* Ge3Si in P-6m2: r2SCAN lattice constant a 3.957 Å, lattice constant c 12.98 Å